Computed values

| formula | symmetry | method | result | measured |
|---|---|---|---|---|
| LiSrB3S6 | Cc | r²SCAN+rVV10 | theoretical density 2.36 g cm⁻³; E_compound − E_competing phases 8 meV per atom; cohesive energy 4.74 eV/atom | - |
| eta-Fe₂C | - | OFR2 | theoretical density 7.36 g cm⁻³; Fermi-level density of states 0.72 per eV per atom | Fe2C (phase not stated): density 7.185 g/cm³ (X-ray) |
| TiMn₂S₄ | Cm, No. 8 | DFT-r2SCAN | theoretical density 3.71 g cm⁻³; E_compound − E_competing phases 45 meV per atom; cohesive energy 4.52 eV/atom; Fermi-level density of states 0.12 per eV per atom | - |
| Mo₂TiB₂ | P4/mbm, No. 127 | DFT-r2SCAN | theoretical density 7.72 g cm⁻³; E_compound − E_competing phases 5 meV per atom; cohesive energy 6.35 eV/atom; Fermi-level density of states 0.21 per eV per atom | - |
| Zn₄CuRh₃ | I4/mmm, No. 139 | DFT-r2SCAN | theoretical density 10.05 g cm⁻³; E_compound − E_competing phases -2 meV per atom; cohesive energy 3.68 eV/atom; Fermi-level density of states 0.25 per eV per atom | - |
| Co₂N | Pnnm, No. 58 | DFT-r2SCAN | theoretical density 7.97 g cm⁻³; E_compound − E_competing phases 197 meV per atom; cohesive energy 4.56 eV/atom; Fermi-level density of states 0.30 per eV per atom | density 7.66 g/cm³ (X-ray density) |
| SrNiPdBi2 | P21/m | r²SCAN+rVV10 | theoretical density 9.46 g cm⁻³; cohesive energy 3.75 eV/atom; Fermi-level density of states 0.46 per eV per atom | - |
| TiGe2O6 | C2/c | DFT-r2SCAN | theoretical density 4.15 g cm⁻³; E_compound − E_competing phases 51 meV per atom; cohesive energy 5.55 eV/atom | - |